Computed values

formula	symmetry	case	theory	result
4H-BaRuO<sub>3</sub>	P6<sub>3</sub>/mmc, no. 194	-	r2SCAN	average interband ε<sub>2</sub> from 800 to 2500 nm 9.5; spectrally averaged (700–1350 nm) volume-normalised absorption of a small nanosphere in water 15.1 μm² per μm³; spectrally averaged (400–700 nm) volume-normalised absorption of a small nanosphere in water 7.3 μm² per μm³
Ta11CoSi4	P-1	-	r2SCAN	shear modulus 92 GPa; tensile modulus 240 GPa
Al<sub>6</sub>Ge<sub>4</sub>O<sub>15</sub>	R3, no. 146	-	r2SCAN	compression modulus 156 GPa
antiperovskite La3InO	Pm-3m	spin-orbit: if heavy	linear response in r2SCAN	electron-phonon coupling strength 0.32